Computed values

| Crystal | Space group | System | Method | Remark | Apparent carrier concentration from the magnitude of the mean Hall coefficient at 295 K [×10²² cm⁻³] | Hall mobility μH at 295 K per nanometer of mean free path [cm²/Vs] |
|---|---|---|---|---|---|---|
| RhBi2 | P-1 | r2SCAN structure, axes a < b < c | r²SCAN + Boltzmann transport with a constant mean free path | this method missed its lab check; without dispersion, so weakly bound layers or chains may lie too far apart; the bands' parts of the mean Hall coefficient nearly cancel, so unequal scattering could change even its sign | 0.661 | 1.25 |
| tetragonal palladium tin silicide (Pd₅SnSi) | No. 123 | structure optimized with r2SCAN | r²SCAN + spin-orbit coupling + Boltzmann transport with a constant mean free path | the same calculation in r2SCAN missed its lab check | 1.57 | 1.35 |
| cubic titanium rhodium boride (Ti₂Rh₆B) | No. 225 | structure optimized with r2SCAN | r²SCAN + Boltzmann transport with a constant mean free path | this method missed its lab check; the bands' parts of the mean Hall coefficient nearly cancel, so unequal scattering could change even its sign | 39.2 | 0.146 |
| orthorhombic hafnium diarsenide | No. 62 | after r2SCAN structural relaxation, unit cell with b < a < c | HSE06 + Boltzmann transport with a constant mean free path | the same calculation in r2SCAN missed its lab check; so anisotropic that a polycrystal's value can lie far from the mean | 0.412 | 1.31 |
| tetragonal niobium antimonide (Nb₅Sb₄) | No. 87 | structure optimized with r2SCAN | PBEsol + Boltzmann transport with a constant mean free path | the same calculation in r2SCAN missed its lab check | 1.34 | 1.93 |
| orthorhombic yttrium cobalt silicide (YCoSi₂) | No. 63 | r2SCAN-optimized geometry with lattice parameters c < a < b | LAK + Boltzmann transport with a constant mean free path | the same calculation in r2SCAN missed its lab check; so anisotropic that a polycrystal's value can lie far from the mean | 3.72 | 1.30 |
| LaGa6 | P4/nbm | r2SCAN structure | PBEsol + Boltzmann transport with a constant mean free path | the same calculation in r2SCAN missed its lab check; so anisotropic that a polycrystal's value can lie far from the mean | 0.747 | 3.10 |
| monoclinic intermetallic Y₅Ir₂ | No. 15 | r2SCAN-relaxed structure, b < c < a | PBEsol + Boltzmann transport with a constant mean free path | the same calculation in r2SCAN missed its lab check | 2.44 | 0.929 |
| trigonal iridium germanide (IrGe₄) | No. 152 | structure optimized with r2SCAN | r²SCAN + Boltzmann transport with a constant mean free path | this method missed its lab check; so anisotropic that a polycrystal's value can lie far from the mean | 0.280 | 5.23 |
| orthorhombic lutetium ruthenium germanide (Lu₃Ru₂Ge₃) | No. 63 | r2SCAN-relaxed structure, a < b < c | PBEsol + Boltzmann transport with a constant mean free path | the same calculation in r2SCAN missed its lab check; so anisotropic that a polycrystal's value can lie far from the mean | 0.888 | 2.18 |
| hexagonal intermetallic LiHg₃ | No. 194 | structure optimized with r2SCAN | r²SCAN + Boltzmann transport with a constant mean free path | this method missed its lab check | 4.75 | 0.991 |
| C14 Laves phase KAu₂ | No. 194 | structure optimized with r2SCAN | r²SCAN + spin-orbit coupling + Boltzmann transport with a constant mean free path | the same calculation in r2SCAN missed its lab check | 2.96 | 1.01 |
| PdGa | P213 | r2SCAN structure | r²SCAN + spin-orbit coupling + Boltzmann transport with a constant mean free path | the same calculation in r2SCAN missed its lab check | 1.02 | 3.76 |
| orthorhombic yttrium palladium germanide (YPd₂Ge) | No. 62 | structure relaxed with r2SCAN, axes chosen so that a > b > c | r²SCAN + spin-orbit coupling + Boltzmann transport with a constant mean free path | the same calculation in r2SCAN missed its lab check; so anisotropic that a polycrystal's value can lie far from the mean | 1.76 | 1.08 |
| Heusler Ni₂ZnGe | - | structure optimized with r2SCAN | PBEsol + Boltzmann transport with a constant mean free path | the same calculation in r2SCAN missed its lab check | 12.9 | 0.673 |
| tetragonal intermetallic La₇Ni₁₆ | No. 121 | structure optimized with r2SCAN | r²SCAN + Boltzmann transport with a constant mean free path | this method missed its lab check | 1.85 | 1.04 |
| Ta2Te3 | C2/m | r2SCAN structure, axes b < c < a | HSE06 + Boltzmann transport with a constant mean free path | the same calculation in r2SCAN missed its lab check; without dispersion, so weakly bound layers or chains may lie too far apart; so anisotropic that a polycrystal's value can lie far from the mean | 0.542 | 1.93 |
| hexagonal Y₅Si₃C | No. 193 | structure optimized with r2SCAN | LAK + Boltzmann transport with a constant mean free path | the same calculation in r2SCAN missed its lab check; so anisotropic that a polycrystal's value can lie far from the mean | 1.44 | 1.35 |
| NiAs-type platinum monobismuthide | - | structure optimized with r2SCAN | r²SCAN + spin-orbit coupling + Boltzmann transport with a constant mean free path | the same calculation in r2SCAN missed its lab check | 4.62 | 1.24 |
| tetragonal palladium cadmium selenide (Pd₅CdSe) | No. 123 | structure optimized with r2SCAN | r²SCAN + spin-orbit coupling + Boltzmann transport with a constant mean free path | the same calculation in r2SCAN missed its lab check | 8.43 | 0.295 |
| orthorhombic niobium ruthenium boride (NbRuB) | No. 51 | r2SCAN-relaxed structure, b < c < a | PBEsol + Boltzmann transport with a constant mean free path | the same calculation in r2SCAN missed its lab check; so anisotropic that a polycrystal's value can lie far from the mean | 1.42 | 2.93 |
| YPd2Si | Pnma | r2SCAN structure, axes c < b < a | LAK + Boltzmann transport with a constant mean free path | the same calculation in r2SCAN missed its lab check; so anisotropic that a polycrystal's value can lie far from the mean | 3.31 | 0.657 |
| Heusler ScPd2Sn | Fm-3m | r2SCAN structure | r²SCAN + spin-orbit coupling + Boltzmann transport with a constant mean free path | the same calculation in r2SCAN missed its lab check | 1.65 | 2.68 |
| Mg5Ga2 | Ibam | r2SCAN structure, axes c < a < b | HSE06 + Boltzmann transport with a constant mean free path | the same calculation in r2SCAN missed its lab check; the mean Hall coefficient's sign depends on the scattering that is assumed | 109 | 0.0360 |
| hexagonal Mo₅Ge₃C | No. 193 | structure optimized with r2SCAN | r²SCAN + spin-orbit coupling + Boltzmann transport with a constant mean free path | the same calculation in r2SCAN missed its lab check; so anisotropic that a polycrystal's value can lie far from the mean | 3.25 | 1.23 |
| tetragonal yttrium copper silicide (YCu₂Si₂) | No. 139 | structure optimized with r2SCAN | r²SCAN + Boltzmann transport with a constant mean free path | this method missed its lab check | 1.90 | 2.05 |
| cubic intermetallic Y₆Pt₁₃Al₄ | No. 229 | structure optimized with r2SCAN | PBEsol + Boltzmann transport with a constant mean free path | the same calculation in r2SCAN missed its lab check | 1.23 | 1.71 |
| BaPdSb2 | Cmcm | r2SCAN structure, axes a < c < b | r²SCAN + spin-orbit coupling + Boltzmann transport with a constant mean free path | the same calculation in r2SCAN missed its lab check; without dispersion, so weakly bound layers or chains may lie too far apart; so anisotropic that a polycrystal's value can lie far from the mean | 1.05 | 1.99 |
| cubic intermetallic LiIrAl₂ | No. 225 | structure optimized with r2SCAN | HSE06 + Boltzmann transport with a constant mean free path | the same calculation in r2SCAN missed its lab check | 12.9 | 0.571 |
| hexagonal intermetallic Sr₇Au₃ | No. 186 | structure optimized with r2SCAN | HSE06 + Boltzmann transport with a constant mean free path | the same calculation in r2SCAN missed its lab check | 5.24 | 0.315 |
| Heusler Pd2ZrAl | Fm-3m | r2SCAN structure | r²SCAN + Boltzmann transport with a constant mean free path | this method missed its lab check; the lattice has imaginary phonons at 295 K in one or more functionals; the bands' parts of the mean Hall coefficient nearly cancel, so unequal scattering could change even its sign | 98.2 | 0.0573 |
| cubic intermetallic Zr₃Au₂Al | No. 227 | structure optimized with r2SCAN | r²SCAN + Boltzmann transport with a constant mean free path | this method missed its lab check; the bands' parts of the mean Hall coefficient nearly cancel, so unequal scattering could change even its sign | 1.18 | 1.77 |